{"compound": "FeNiB2", "space_group": "#11", "system": "(010) slab, film thickness 7.5 Å", "method": "rev-vdW-DF2", "remark": "doubtful: it includes the strain energy of another functional's geometry", "surface energy per unit area [J/m2]": 3.3}
{"compound": "LaNiBN", "space_group": "#129", "system": "(100) slab, film thickness 7.5 Å", "method": "r2SCAN", "remark": "doubtful: it includes the strain energy of another functional's geometry", "surface energy per unit area [J/m2]": 1.7}
{"compound": "β-Ge3N4", "space_group": "P63/m", "system": "(0001) surface, 4.7 Å film", "method": "PBE+D3", "remark": "doubtful: it includes the strain energy of another functional's geometry", "surface energy per unit area [J/m2]": 2.2}
{"compound": "ordered W0.5Mo0.5Si2", "space_group": "#123", "system": "(110) slab, film thickness 9.1 Å", "method": "PBE", "surface energy per unit area [J/m2]": 2.2}
{"compound": "zinc-blende GaSb", "space_group": "F-43m", "system": "(110) surface, 8.6 Å film", "method": "LAK", "remark": "doubtful: it includes the strain energy of another functional's geometry", "surface energy per unit area [J/m2]": 0.5}
{"compound": "cubic Ag2O", "system": "(111) slab, film thickness 10.9 Å", "method": "r2SCAN", "remark": "doubtful: it includes the strain energy of another functional's geometry", "surface energy per unit area [J/m2]": 0.6}
{"compound": "LaLuO3", "space_group": "P3m1", "system": "(11-20) surface, 7.5 Å film", "method": "PBEsol", "remark": "doubtful: it includes the strain energy of another functional's geometry", "surface energy per unit area [J/m2]": 1.1}
{"compound": "HfZr3O8", "space_group": "Immm", "system": "(001) surface, 6.9 Å film", "method": "PBE", "surface energy per unit area [J/m2]": 0.7}
{"compound": "AlNbO4", "space_group": "P21", "system": "(100) surface, 14.6 Å film", "method": "LDA", "remark": "doubtful: it includes the strain energy of another functional's geometry", "surface energy per unit area [J/m2]": 1.5}
{"compound": "CuPt-ordered In0.5Ga0.5Sb", "system": "(11-20) slab, film thickness 4.4 Å", "method": "MACE-MPA-0 (machine-learned potential)", "surface energy per unit area [J/m2]": 0.3}
{"compound": "2H-CuScO2", "system": "(11-20) slab, film thickness 4.9 Å", "method": "PET-OMAD-S (machine-learned potential)", "surface energy per unit area [J/m2]": 1.2}
{"compound": "KF", "space_group": "#225", "system": "(001) slab, film thickness 8.1 Å", "method": "WC", "remark": "doubtful: it includes the strain energy of another functional's geometry", "surface energy per unit area [J/m2]": 0.2}